Computed values

Formula & Symmetry & Functional & Result & expt. \\
\hline
trigonal Se & P3121 & PET-OMat-S (machine-learned potential) & elastic tensor component C44 9.35 GPa; ν (Hill average) 0.215 & C44 = 14.9 GPa (hexagonal, single crystal, 300 K), Poisson's ratio = 0.27 (from measured elastic constants, ultrasonic) \\
Ga3AlPSb3 & P3m1 & SevenNet-l3i5 (machine-learned potential) & elastic tensor component C44 18.66 GPa; ν (Hill average) 0.299; empirically estimated Vickers hardness 3.095 GPa; longitudinal wave velocity of the polycrystalline aggregate 3.859 km/s; shear sound speed (polycrystalline) 2.066 km/s; θD from elastic constants 228.0 K & - \\
NbGaC2 & P-3m1, No. 164 & PET-OMAD-S (machine-learned potential) & elastic tensor component C44 68.63 GPa; ν (Hill average) 0.338; longitudinal wave velocity of the polycrystalline aggregate 6.503 km/s; shear sound speed (polycrystalline) 3.220 km/s; θD from elastic constants 461.0 K & - \\
Sm2YCdZn4 & R-3m, No. 166 & PET-OMat-S (machine-learned potential) & elastic tensor component C44 24.11 GPa; ν (Hill average) 0.312; longitudinal wave velocity of the polycrystalline aggregate 3.591 km/s; shear sound speed (polycrystalline) 1.875 km/s; θD from elastic constants 221.5 K & - \\